{"compound": "HfI4 adsorbed on bare W(110)", "system": "coverage 0.88 per nm², intact", "method": "r2SCAN+rVV10", "remark": "partly dissociated, with a bond stretched by over 18%", "surface preparation energy (distortion to the adsorption geometry) [eV]": 0.23, "molecular deformation energy on adsorption [eV]": 3.83, "interaction energy of adsorbate and substrate frozen in their adsorbed geometries [eV]": -9.58, "dispersion component of the adsorption energy from the nonlocal correlation functional [eV]": -1.26, "change in zero-point energy upon adsorption [eV]": 0.01, "highest harmonic ν̃ of the adsorbate [1/cm]": 192}
{"compound": "atomic Br adsorbed on bare cubic TaN(100), distorted", "system": "areal density of adsorbates: 0.65 nm⁻²", "method": "r2SCAN+rVV10", "remark": "the thin slab distorts; the surface is metastable, as it has a lower form", "surface preparation energy (distortion to the adsorption geometry) [eV]": 0.29, "interaction energy of adsorbate and substrate frozen in their adsorbed geometries [eV]": -4.38, "dispersion component of the adsorption energy from the nonlocal correlation functional [eV]": -0.17, "change in zero-point energy upon adsorption [eV]": 0.02, "highest harmonic ν̃ of the adsorbate [1/cm]": 204}
{"compound": "HCl adsorbate on β-phase Si3N4(0001) with 6.0 F and 6.0 NH per nm²", "system": "coverage 0.67 × 10¹⁴ cm⁻², molecular state", "method": "r2SCAN+rVV10", "surface preparation energy (distortion to the adsorption geometry) [eV]": 0.02, "molecular deformation energy on adsorption [eV]": 0.00, "interaction energy of adsorbate and substrate frozen in their adsorbed geometries [eV]": -0.28, "dispersion component of the adsorption energy from the nonlocal correlation functional [eV]": -0.12, "change in zero-point energy upon adsorption [eV]": 0.04, "highest harmonic ν̃ of the adsorbate [1/cm]": 2882}
{"compound": "aniline adsorbed on hydroxylated bixbyite Y2O3(111), with 3.1 bridging OH per nm²", "system": "coverage 0.52 × 10¹⁴ cm⁻², molecular state", "method": "r2SCAN+rVV10", "remark": "a bond of the surface opens", "surface preparation energy (distortion to the adsorption geometry) [eV]": 0.38, "molecular deformation energy on adsorption [eV]": 0.05, "interaction energy of adsorbate and substrate frozen in their adsorbed geometries [eV]": -1.87, "dispersion component of the adsorption energy from the nonlocal correlation functional [eV]": -0.49}
{"compound": "SiHCl3 on 4H-SiC(0001) terminated by one OH group per surface Si atom", "system": "coverage 1.02 × 10¹⁴ cm⁻², molecular state", "method": "r2SCAN+rVV10", "remark": "an idealized termination", "surface preparation energy (distortion to the adsorption geometry) [eV]": 0.00, "molecular deformation energy on adsorption [eV]": 0.00, "interaction energy of adsorbate and substrate frozen in their adsorbed geometries [eV]": -0.37, "dispersion component of the adsorption energy from the nonlocal correlation functional [eV]": -0.27, "change in zero-point energy upon adsorption [eV]": 0.01, "highest harmonic ν̃ of the adsorbate [1/cm]": 2300}
{"compound": "NH2 adsorbed on bare NiSi(010), in the setting Pnma, whose b is the shortest axis", "system": "coverage 0.89 per nm², intact", "method": "r2SCAN+rVV10", "remark": "the thin slab distorts; the surface is metastable, as it has a lower form", "surface preparation energy (distortion to the adsorption geometry) [eV]": 0.08, "molecular deformation energy on adsorption [eV]": 0.08, "interaction energy of adsorbate and substrate frozen in their adsorbed geometries [eV]": -3.75, "dispersion component of the adsorption energy from the nonlocal correlation functional [eV]": -0.12, "change in zero-point energy upon adsorption [eV]": 0.16, "highest harmonic ν̃ of the adsorbate [1/cm]": 3659}
{"compound": "SiH2(NMe2)2 adsorbed on Si(100)-(2×1), with one H on each dimer atom", "system": "coverage 0.85 × 10¹⁴ cm⁻², molecular state", "method": "r2SCAN+rVV10", "surface preparation energy (distortion to the adsorption geometry) [eV]": 0.02, "molecular deformation energy on adsorption [eV]": 0.01, "interaction energy of adsorbate and substrate frozen in their adsorbed geometries [eV]": -0.51, "dispersion component of the adsorption energy from the nonlocal correlation functional [eV]": -0.39}
{"compound": "HfCl4 adsorbed on GaN(0001), with three F for every four top Ga atoms", "system": "coverage 0.95 per nm², intact", "method": "r2SCAN+rVV10", "remark": "the slab has an unscreened polarization field; a bond of the surface opens", "surface preparation energy (distortion to the adsorption geometry) [eV]": 1.95, "molecular deformation energy on adsorption [eV]": 1.50, "interaction energy of adsorbate and substrate frozen in their adsorbed geometries [eV]": -6.51, "dispersion component of the adsorption energy from the nonlocal correlation functional [eV]": -0.54, "change in zero-point energy upon adsorption [eV]": 0.03, "highest harmonic ν̃ of the adsorbate [1/cm]": 396}
{"compound": "CF2 on fluorinated m-HfO2(001) (7.6 bridging F/nm²)", "system": "coverage 0.95 × 10¹⁴ cm⁻², molecular state", "method": "r2SCAN+rVV10", "remark": "one of several forms of this termination; the surface is metastable, as it has a lower form; at best metastable, as a reacted form is lower in r2SCAN+rVV10", "surface preparation energy (distortion to the adsorption geometry) [eV]": 0.68, "molecular deformation energy on adsorption [eV]": 0.10, "interaction energy of adsorbate and substrate frozen in their adsorbed geometries [eV]": -2.10, "dispersion component of the adsorption energy from the nonlocal correlation functional [eV]": -0.20, "change in zero-point energy upon adsorption [eV]": 0.10, "highest harmonic ν̃ of the adsorbate [1/cm]": 1194}
{"compound": "Zr(NMe2)4 adsorbed on Ru(0001), with a full layer of H in fcc hollows", "system": "coverage 0.99 × 10¹⁴ cm⁻², molecular state", "method": "r2SCAN+rVV10", "remark": "partly dissociated, with a bond stretched by over 18%; a bond of the surface opens", "surface preparation energy (distortion to the adsorption geometry) [eV]": 2.21, "molecular deformation energy on adsorption [eV]": 3.11, "interaction energy of adsorbate and substrate frozen in their adsorbed geometries [eV]": -7.00, "dispersion component of the adsorption energy from the nonlocal correlation functional [eV]": -1.25}
{"compound": "H2O adsorbed on fluorinated monoclinic ZrO2(001), with 7.5 bridging F per nm²", "system": "coverage 0.93 per nm², intact", "method": "r2SCAN+rVV10", "surface preparation energy (distortion to the adsorption geometry) [eV]": 0.22, "molecular deformation energy on adsorption [eV]": 0.03, "interaction energy of adsorbate and substrate frozen in their adsorbed geometries [eV]": -1.50, "dispersion component of the adsorption energy from the nonlocal correlation functional [eV]": -0.14, "change in zero-point energy upon adsorption [eV]": 0.12, "highest harmonic ν̃ of the adsorbate [1/cm]": 3818}
{"compound": "RuCp2/Al(111) (clean surface)", "system": "coverage 0.91 × 10¹⁴ cm⁻², molecular state", "method": "r2SCAN+rVV10", "surface preparation energy (distortion to the adsorption geometry) [eV]": 0.00, "molecular deformation energy on adsorption [eV]": 0.00, "interaction energy of adsorbate and substrate frozen in their adsorbed geometries [eV]": -0.52, "dispersion component of the adsorption energy from the nonlocal correlation functional [eV]": -0.34}
{"compound": "Ti(OiPr)4 adsorbed on fluorinated α-Al2O3(0001), with 15.3 bridging F per nm²", "system": "coverage 0.73 × 10¹⁴ cm⁻², molecular state", "method": "r2SCAN+rVV10", "surface preparation energy (distortion to the adsorption geometry) [eV]": 0.02, "molecular deformation energy on adsorption [eV]": 0.05, "interaction energy of adsorbate and substrate frozen in their adsorbed geometries [eV]": -0.87, "dispersion component of the adsorption energy from the nonlocal correlation functional [eV]": -0.65}
{"compound": "CF2 adsorbed on amorphous SiO2 with 4.1 F per nm²", "system": "coverage 0.69 per nm², intact", "method": "r2SCAN+rVV10", "remark": "one small patch, and a learned potential made the glass; the surface is metastable, as it has a lower form; at best metastable, as a reacted form is lower in r2SCAN+rVV10", "surface preparation energy (distortion to the adsorption geometry) [eV]": 0.02, "molecular deformation energy on adsorption [eV]": 0.00, "interaction energy of adsorbate and substrate frozen in their adsorbed geometries [eV]": -0.34, "dispersion component of the adsorption energy from the nonlocal correlation functional [eV]": -0.16, "change in zero-point energy upon adsorption [eV]": 0.03, "highest harmonic ν̃ of the adsorbate [1/cm]": 1222}
{"compound": "HfCl4 adsorbed on bare anatase TiO2(101)", "system": "coverage 0.86 per nm², intact", "method": "r2SCAN+rVV10", "surface preparation energy (distortion to the adsorption geometry) [eV]": 1.91, "molecular deformation energy on adsorption [eV]": 3.01, "interaction energy of adsorbate and substrate frozen in their adsorbed geometries [eV]": -7.57, "dispersion component of the adsorption energy from the nonlocal correlation functional [eV]": -0.64, "change in zero-point energy upon adsorption [eV]": 0.04, "highest harmonic ν̃ of the adsorbate [1/cm]": 386}
{"compound": "CO2 adsorbed on fluorinated β-Ga2O3(010), with 2.9 terminal F and 8.7 bridging F per nm²", "system": "coverage 0.73 per nm², intact", "method": "r2SCAN+rVV10", "remark": "the surface is metastable, as it has a lower form", "surface preparation energy (distortion to the adsorption geometry) [eV]": 0.16, "molecular deformation energy on adsorption [eV]": 0.03, "interaction energy of adsorbate and substrate frozen in their adsorbed geometries [eV]": -0.86, "dispersion component of the adsorption energy from the nonlocal correlation functional [eV]": -0.18, "change in zero-point energy upon adsorption [eV]": 0.04, "highest harmonic ν̃ of the adsorbate [1/cm]": 2410}
{"compound": "butanal adsorbed on bare Co(0001)", "system": "coverage 1.19 × 10¹⁴ cm⁻², molecular state", "method": "r2SCAN+rVV10", "surface preparation energy (distortion to the adsorption geometry) [eV]": 0.14, "molecular deformation energy on adsorption [eV]": 1.37, "interaction energy of adsorbate and substrate frozen in their adsorbed geometries [eV]": -2.86, "dispersion component of the adsorption energy from the nonlocal correlation functional [eV]": -0.42}
{"compound": "SiH(NMe2)3 adsorbed on bare AlN(10-10)", "system": "coverage 1.08 × 10¹⁴ cm⁻², molecular state", "method": "r2SCAN+rVV10", "remark": "at best metastable, as a reacted form is lower in r2SCAN+rVV10", "surface preparation energy (distortion to the adsorption geometry) [eV]": 0.44, "molecular deformation energy on adsorption [eV]": 0.92, "interaction energy of adsorbate and substrate frozen in their adsorbed geometries [eV]": -3.93, "dispersion component of the adsorption energy from the nonlocal correlation functional [eV]": -0.73}
{"compound": "SiH4 on Ir(111) bearing a (2×2) quarter layer of O at fcc sites", "system": "coverage 0.98 × 10¹⁴ cm⁻², molecular state", "method": "r2SCAN+rVV10", "remark": "at best metastable, as a reacted form is lower in r2SCAN+rVV10", "surface preparation energy (distortion to the adsorption geometry) [eV]": 0.00, "molecular deformation energy on adsorption [eV]": 0.00, "interaction energy of adsorbate and substrate frozen in their adsorbed geometries [eV]": -0.31, "dispersion component of the adsorption energy from the nonlocal correlation functional [eV]": -0.20, "change in zero-point energy upon adsorption [eV]": 0.02, "highest harmonic ν̃ of the adsorbate [1/cm]": 2228}
{"compound": "phenol adsorbed on bare C54-TiSi2(001)", "system": "coverage 0.64 per nm², intact", "method": "r2SCAN+rVV10", "remark": "the thin slab distorts; the surface is metastable, as it has a lower form", "surface preparation energy (distortion to the adsorption geometry) [eV]": 0.36, "molecular deformation energy on adsorption [eV]": 2.91, "interaction energy of adsorbate and substrate frozen in their adsorbed geometries [eV]": -4.64, "dispersion component of the adsorption energy from the nonlocal correlation functional [eV]": -0.56}
{"compound": "atomic F adsorbed on Si0.5Ge0.5(100)-(2×1), with one Cl on each dimer atom", "system": "areal density of adsorbates: 0.82 nm⁻²", "method": "r2SCAN+rVV10", "remark": "one random arrangement of the alloy; a bond of the surface opens", "surface preparation energy (distortion to the adsorption geometry) [eV]": 2.09, "interaction energy of adsorbate and substrate frozen in their adsorbed geometries [eV]": -6.13, "dispersion component of the adsorption energy from the nonlocal correlation functional [eV]": -0.09, "change in zero-point energy upon adsorption [eV]": 0.06, "highest harmonic ν̃ of the adsorbate [1/cm]": 825}
{"compound": "Si2Cl6 adsorbed on TiN(111) terminated by a complete O layer on the sites of the next N layer", "system": "coverage 1.08 × 10¹⁴ cm⁻², molecular state", "method": "r2SCAN+rVV10", "remark": "an idealized termination", "surface preparation energy (distortion to the adsorption geometry) [eV]": 0.00, "molecular deformation energy on adsorption [eV]": 0.07, "interaction energy of adsorbate and substrate frozen in their adsorbed geometries [eV]": -0.61, "dispersion component of the adsorption energy from the nonlocal correlation functional [eV]": -0.51}
{"compound": "SF4 adsorbed on a free monolayer of MoS2", "system": "coverage 0.72 per nm², intact", "method": "r2SCAN+rVV10", "surface preparation energy (distortion to the adsorption geometry) [eV]": 0.00, "molecular deformation energy on adsorption [eV]": 0.00, "interaction energy of adsorbate and substrate frozen in their adsorbed geometries [eV]": -0.28, "dispersion component of the adsorption energy from the nonlocal correlation functional [eV]": -0.19, "change in zero-point energy upon adsorption [eV]": 0.01, "highest harmonic ν̃ of the adsorbate [1/cm]": 846}
{"compound": "TiCl4 adsorbed on the bare W2N(001) surface (tetragonal, β-Mo2N structure)", "system": "coverage 0.68 × 10¹⁴ cm⁻², molecular state", "method": "r2SCAN+rVV10", "remark": "the surface is metastable, as it has a lower form", "surface preparation energy (distortion to the adsorption geometry) [eV]": 0.50, "molecular deformation energy on adsorption [eV]": 3.37, "interaction energy of adsorbate and substrate frozen in their adsorbed geometries [eV]": -9.32, "dispersion component of the adsorption energy from the nonlocal correlation functional [eV]": -0.78, "change in zero-point energy upon adsorption [eV]": 0.03, "highest harmonic ν̃ of the adsorbate [1/cm]": 340}